## hexagonal Sc$_3$RhIn$_3$Si$_2$ in P-62m, hexagonal
r2SCAN results
number of 3d electrons per scandium atom in filled states: 1.9
centre of gravity of the occupied Sc 3d states with respect to the Fermi energy: -2.18 eV
number of 4d electrons per rhodium atom in filled states: 8.4
centre of gravity of the occupied Rh 4d states with respect to the Fermi energy: -2.82 eV
number of 5s electrons per indium atom in filled states: 1.0
centre of gravity of the occupied In 5s states with respect to the Fermi energy: -6.92 eV

## cubic MgIr$_7$ in Fm-3m, cubic
r2SCAN results
number of 5d electrons per iridium atom in filled states: 7.9
centre of gravity of the occupied Ir 5d states with respect to the Fermi energy: -3.52 eV

## Mg4RhPt2Au in R-3m
r2SCAN results
number of 4d electrons per rhodium atom in filled states: 8.9
centre of gravity of the occupied Rh 4d states with respect to the Fermi energy: -2.07 eV
number of 5d electrons per platinum atom in filled states: 9.4
centre of gravity of the occupied Pt 5d states with respect to the Fermi energy: -3.40 eV
number of 5d electrons per gold atom in filled states: 9.8
centre of gravity of the occupied Au 5d states with respect to the Fermi energy: -5.40 eV

## Ti5Ir4Cu in P4/mmm
r2SCAN results
number of 3d electrons per titanium atom in filled states: 2.9
centre of gravity of the occupied Ti 3d states with respect to the Fermi energy: -2.91 eV
number of 5d electrons per iridium atom in filled states: 8.0
centre of gravity of the occupied Ir 5d states with respect to the Fermi energy: -3.97 eV
number of 3d electrons per copper atom in filled states: 9.6
centre of gravity of the occupied Cu 3d states with respect to the Fermi energy: -3.36 eV

## monoclinic KAg$_2$CuSe$_2$ in C2/m, monoclinic
r2SCAN results
number of 3p electrons per potassium atom in filled states: 6.0
centroid of the occupied K 3p PDOS (E$_{VBM}$ = 0): -14.70 eV
number of 4d electrons per silver atom in filled states: 9.8
centroid of the occupied Ag 4d PDOS (E$_{VBM}$ = 0): -4.66 eV
number of 3d electrons per copper atom in filled states: 9.8
centroid of the occupied Cu 3d PDOS (E$_{VBM}$ = 0): -2.19 eV

## cubic MgIrPdGa in F-43m, cubic
r2SCAN results
number of 5d electrons per iridium atom in filled states: 8.4
centre of gravity of the occupied Ir 5d states with respect to the Fermi energy: -2.79 eV
number of 4d electrons per palladium atom in filled states: 9.4
centre of gravity of the occupied Pd 4d states with respect to the Fermi energy: -3.80 eV
number of 4s electrons per gallium atom in filled states: 1.2
centre of gravity of the occupied Ga 4s states with respect to the Fermi energy: -7.70 eV

## hexagonal Pd$_6$Ge$_2$As in P-62m, hexagonal
r2SCAN results
number of 4s electrons per arsenic atom in filled states: 1.6
centre of gravity of the occupied As 4s states with respect to the Fermi energy: -12.62 eV
number of 4p electrons per arsenic atom in filled states: 3.5
centre of gravity of the occupied As 4p states with respect to the Fermi energy: -5.39 eV

## triclinic C$_{13}$H$_8$AgF$_3$N$_2$O$_3$S$_2$ in P-1, triclinic
r²SCAN+rVV10 results
number of 2p electrons per nitrogen atom in filled states: 3.6
centroid of the occupied N 2p PDOS (E$_{VBM}$ = 0): -4.87 eV
number of 1s electrons per hydrogen atom in filled states: 0.7
centroid of the occupied H 1s PDOS (E$_{VBM}$ = 0): -6.13 eV
number of 3p electrons per sulfur atom in filled states: 2.6
centroid of the occupied S 3p PDOS (E$_{VBM}$ = 0): -4.57 eV

## cubic BaPtIn in P2$_1$3, cubic
r2SCAN results
number of 5p electrons per indium atom in filled states: 2.3
centre of gravity of the occupied In 5p states with respect to the Fermi energy: -2.30 eV

## monoclinic Ag$_2$ZnSnTe$_3$S in Cm, monoclinic
r²SCAN+rVV10 results
number of 4d electrons per silver atom in filled states: 9.9
centre of gravity of the occupied Ag 4d states with respect to the Fermi energy: -4.08 eV
number of 3d electrons per zinc atom in filled states: 10
centre of gravity of the occupied Zn 3d states with respect to the Fermi energy: -7.45 eV
number of 5s electrons per tin atom in filled states: 1.4
centre of gravity of the occupied Sn 5s states with respect to the Fermi energy: -8.58 eV

## monoclinic Ba$_6$P$_2$NS in P2$_1$/c, monoclinic
r²SCAN+rVV10 results
number of 5p electrons per barium atom in filled states: 6.0
centre of gravity of the occupied Ba 5p states with respect to the Fermi energy: -14.18 eV
number of 3p electrons per phosphorus atom in filled states: 4.8
centre of gravity of the occupied P 3p states with respect to the Fermi energy: -2.12 eV
number of 2p electrons per nitrogen atom in filled states: 4.8
centre of gravity of the occupied N 2p states with respect to the Fermi energy: -1.85 eV

## ZrCuIn in P-62m
r2SCAN results
number of 4d electrons per zirconium atom in filled states: 3.1
centre of gravity of the occupied Zr 4d states with respect to the Fermi energy: -1.92 eV
number of 3d electrons per copper atom in filled states: 9.6
centre of gravity of the occupied Cu 3d states with respect to the Fermi energy: -3.60 eV
number of 5s electrons per indium atom in filled states: 1.1
centre of gravity of the occupied In 5s states with respect to the Fermi energy: -6.49 eV

## monoclinic Ti$_2$Nb$_4$Ge$_3$C$_3$ in C2/c, monoclinic
r2SCAN results
number of 3d electrons per titanium atom in filled states: 2.9
centre of gravity of the occupied Ti 3d states with respect to the Fermi energy: -2.74 eV
number of 4d electrons per niobium atom in filled states: 4.1
centre of gravity of the occupied Nb 4d states with respect to the Fermi energy: -3.35 eV
number of 4s electrons per germanium atom in filled states: 1.4
centre of gravity of the occupied Ge 4s states with respect to the Fermi energy: -8.96 eV

## Pd8Pt2Te in C2/m
r2SCAN results
number of 5p electrons per tellurium atom in filled states: 3.7
centre of gravity of the occupied Te 5p states with respect to the Fermi energy: -5.56 eV

## BaAu2SiTe4 in I222
r²SCAN+rVV10 results
number of 5p electrons per barium atom in filled states: 6.0
centroid of the occupied Ba 5p PDOS (E$_{VBM}$ = 0): -14.11 eV
number of 5d electrons per gold atom in filled states: 9.8
centroid of the occupied Au 5d PDOS (E$_{VBM}$ = 0): -3.86 eV
number of 3p electrons per silicon atom in filled states: 2.5
number of 5s electrons per tellurium atom in filled states: 1.8

## Sc6Ru7Al16 in Fm-3m
r2SCAN results
number of 3d electrons per scandium atom in filled states: 1.8
centre of gravity of the occupied Sc 3d states with respect to the Fermi energy: -1.75 eV
number of 4d electrons per ruthenium atom in filled states: 7.7
centre of gravity of the occupied Ru 4d states with respect to the Fermi energy: -2.39 eV
number of 3p electrons per aluminum atom in filled states: 2.2
centre of gravity of the occupied Al 3p states with respect to the Fermi energy: -3.45 eV